DFT results

We ran hybrid DFT (HSE06) on Mo₆CdSe₈ in #148 (r2SCAN structure) and found that its vF (Fermi-surface average) is 1.88 ×10⁵ m/s.
We ran DFT-PBEsol on Sn₂PdCa in #63 (r2SCAN structure, axes a < c < b) and found that its vF (Fermi-surface average) is 7.90 ×10⁵ m/s.
We ran LAK on C14 Laves phase Re₂Sc (r2SCAN structure) and found that its vF (Fermi-surface average) is 4.89 ×10⁵ m/s.
We ran DFT-PBEsol on Zr2Cd in I4/mmm (r2SCAN structure) and found that its vF (Fermi-surface average) is 4.39 ×10⁵ m/s.
We ran r²SCAN with spin–orbit coupling on In₂RhLi in #225 (r2SCAN structure) and found that its vF (Fermi-surface average) is 9.70 ×10⁵ m/s.
We ran DFT-PBEsol on Cu9S5 in R-3m (r2SCAN structure) and found that its vF (Fermi-surface average) is 3.02 ×10⁵ m/s.
When CoYGe₂ in #63 (r2SCAN structure, axes c < a < b) is calculated with DFT-PBEsol, the vF (Fermi-surface average) is 5.61 ×10⁵ m/s.
When L12 InPt₃ in #221 (r2SCAN structure) is calculated with DFT-PBEsol, the vF (Fermi-surface average) is 4.63 ×10⁵ m/s.